Calculations on Ac2Al3Si (Pmm2) with r2SCAN yield a formation energy of -0.6 eV per atom.
Calculations on MgNiPt2 (P4/mmm) with r2SCAN yield an electrons per atom (filled shells, Ni 3d) of 8.7, a band centre from the Fermi level (filled shells, Ni 3d) of -1.90 eV, an electrons per atom (filled shells, Pt 5d) of 9.3 and a band centre from the Fermi level (filled shells, Pt 5d) of -3.44 eV.
With r2SCAN, we obtain for Y2RuSi (P2_1/m) a colour CIELAB (L*) of 77, a colour CIELAB (a*) of 2, a colour CIELAB (b*) of -2 and a colour CIELAB (C*) of 3.
With r2SCAN, we obtain for Fe2CoPtN (P4/mmm) an electrons per atom (filled shells, Fe 3d) of 6.5, a band centre from the Fermi level (filled shells, Fe 3d) of -3.56 eV, an electrons per atom (filled shells, Co 3d) of 7.7, a band centre from the Fermi level (filled shells, Co 3d) of -2.41 eV, an electrons per atom (filled shells, Pt 5d) of 9.1 and a band centre from the Fermi level (filled shells, Pt 5d) of -3.58 eV.
Calculations on Mn5OF11 (P1) with r²SCAN+U yield a bulk modulus of 31 GPa.
With r2SCAN, we obtain for ScCoGa4 (Cmcm) an interband ε2 (0.5 eV) of 55, an interband ε2 (0.75 eV) of 48, an interband ε2 (1 eV) of 38, an interband ε2 (1.25 eV) of 35, an interband ε2 (1.5 eV) of 28 and an interband ε2 (2 eV) of 27.
Calculations on La2Ni3RhGa4 (P-4m2) with r2SCAN yield a states at the Fermi level per eV per atom of its element (La 5d) of 0.75, a states at the Fermi level per eV per atom of its element (La 4f) of 0.088, a states at the Fermi level per eV per atom of its element (Ni 3d) of 0.50, a states at the Fermi level per eV per atom of its element (Rh 4d) of 0.41, a states at the Fermi level per eV per atom of its element (Ga 4s) of 0.049 and a states at the Fermi level per eV per atom of its element (Ga 4p) of 0.50.
Calculations on LaIrAl2 (Cmcm) with r2SCAN yield a nearest neighbours (Ir–Al) of 2.56 Å and a nearest neighbours (La–Ir) of 2.92 Å.
With r2SCAN, we obtain for BaSrZn2O2Se2 (P3m1) a mean Bader basin volume (Ba) of 26.0 Å³, a mean Bader basin volume (Sr) of 18.6 Å³, a mean Bader basin volume (Zn) of 14.1 Å³, a mean Bader basin volume (O) of 17.7 Å³ and a mean Bader basin volume (Se) of 33.2 Å³.
With r2SCAN, we obtain for MgAg (Pnma) a unscreened plasma energy of free electrons of 7.22 eV, a least unscreened plasma energy over polarisations of 6.32 eV, a lowest plasmon of 8.34 eV, a plasmonic quality −ε1/ε2 at 633 nm of 2.1, a sunlight absorbed by an opaque piece of 19 % and a daylight through a 10 nm film of 34 %.
With r2SCAN, we obtain for La2Ru12P7 (P-6) an electrons per atom (filled shells, La 5d) of 2.3, a band centre from the Fermi level (filled shells, La 5d) of -2.94 eV, an electrons per atom (filled shells, La 4f) of 0.2, a band centre from the Fermi level (filled shells, La 4f) of -1.89 eV, an electrons per atom (filled shells, Ru 4d) of 7.3 and a band centre from the Fermi level (filled shells, Ru 4d) of -2.71 eV.
Calculations on BaCaMoF7 (P2_1/c) with r²SCAN+U yield a mean Bader basin volume (Ba) of 24.5 Å³, a mean Bader basin volume (Ca) of 11.6 Å³, a mean Bader basin volume (Mo) of 12.6 Å³ and a mean Bader basin volume (F) of 14.6 Å³.
Calculations on Zr2TiCo3 (Imma) with r2SCAN yield a nearest neighbours (Ti–Co) of 2.58 Å and a nearest neighbours (Zr–Co) of 2.68 Å.
With r2SCAN, we obtain for Sr2Cu12Zn5 (R-3m) a width of hyperbolic range of 0.00 eV and a mean interband ε2 from 800 to 2500 nm of 53.
Calculations on Cu2ZnAl (Pmm2) with r2SCAN yield a shear modulus of 59.2 GPa, a Young's modulus of 155 GPa, a Poisson ratio of 0.31, a density of 7.17 g/cm³, a hydrostatic bulk modulus of 134 GPa and a universal anisotropy index of 0.89.
Calculations on BaAs2Te4 (Fdd2) with HSE06 yield a theoretical least direct gap of 1.15 eV, a theoretical band gap with spin-orbit coupling of 0.82 eV and a theoretical least direct gap with spin-orbit coupling of 1.08 eV.
With r2SCAN, we obtain for Cu4Zn4Ga (I4/mmm) an electrons per atom (filled shells, Cu 3d) of 9.8, a band centre from the Fermi level (filled shells, Cu 3d) of -3.41 eV, an electrons per atom (filled shells, Zn 3d) of 10, a band centre from the Fermi level (filled shells, Zn 3d) of -8.02 eV, an electrons per atom (filled shells, Ga 4s) of 1.5 and a band centre from the Fermi level (filled shells, Ga 4s) of -7.17 eV.
With r2SCAN, we obtain for Hf3Rh2Au3 (P-62m) a wavelength (dip in reflectance) of 500 nm and a reflectance (dip in reflectance) of 41 %.
Calculations on YAB (YAl3(BO3)4) with r²SCAN shifted to the HSE06 gap yield a refractive index at 589 nm (across c) of 1.75 and a refractive index at 589 nm (along c) of 1.69. In the lab, it shows a refractive index of 1.7553 (at 1064 nm, in the basal plane) and a refractive index of 1.6869 (at 1064 nm, along c).
With r²SCAN+rVV10, we obtain for BaLaPdSe3 (Cmcm) a states at the Fermi level per eV per atom of its element (Ba 5d) of 0.12, a states at the Fermi level per eV per atom of its element (La 5d) of 0.23, a states at the Fermi level per eV per atom of its element (La 4f) of 0.11, a states at the Fermi level per eV per atom of its element (Pd 4d) of 1.68 and a states at the Fermi level per eV per atom of its element (Se 4p) of 0.71.
Calculations on C14H10N4O6Zn (P-1) with r²SCAN+rVV10 yield a mean electron effective mass of 2.00 electron masses.
Calculations on TlLaCl4 (Pnma) with r²SCAN+rVV10 yield an electrons per atom (filled shells, Tl 6s) of 1.9, a band centre from the valence band top (filled shells, Tl 6s) of -2.92 eV, an electrons per atom (filled shells, Tl 6p) of 0.8, an electrons per atom (filled shells, La 5d) of 1.5, an electrons per atom (filled shells, La 4f) of 0.2 and a band centre from the valence band top (filled shells, La 4f) of -2.12 eV.
Calculations on ferropseudobrookite (FeTi2O5) with HSE06 yield a sizes of the largest moments within atomic spheres (Fe) of 3.41 μB.
With r2SCAN, we obtain for ordered Pt3In0.5Ga0.5 (P4/mmm) an electrons per atom (filled shells, Pt 5d) of 8.9, a band centre from the Fermi level (filled shells, Pt 5d) of -3.28 eV, an electrons per atom (filled shells, In 5s) of 1.2, a band centre from the Fermi level (filled shells, In 5s) of -6.34 eV, an electrons per atom (filled shells, In 5p) of 2.1 and a band centre from the Fermi level (filled shells, In 5p) of -4.74 eV.